Simulation summary

Task: estimate the r²SCAN result for Y4BS3 (space group I4/mmm) (spin-orbit: if heavy).
Answer: phonon-limited resistivity at room temperature along the most conductive direction (r2SCAN, with any spin-orbit correction) 23.48 micro-ohm cm, ρ_max/ρ_min over directions (r2SCAN, SOC-corrected where applicable) 1.44, r2SCAN Ziman electron-phonon resistivity at 77 K, SOC-corrected where applicable 2.99 micro-ohm cm, d ln ρe-ph/dT at room temperature (r2SCAN, SOC-corrected where applicable) 0.395 % per K, Drude momentum relaxation time of electrons at room temperature in r2SCAN, with any spin-orbit coupling correction included 15.7 fs and Drude plasma frequency from r2SCAN, SOC-corrected where applicable 3.45 eV

Task: estimate the r²SCAN result for TlAuS (space group P42/nmc).
Answer: ΔHf -0.30 eV/atom

Task: estimate the r²SCAN result for Ba2Mg17 (space group R-3m).
Answer: volume 26.5 Å^3/atom

Task: estimate the r²SCAN result for the CdTiN2(110) surface (space group Pna21).
Answer: ionization potential (IP) 4.51 eV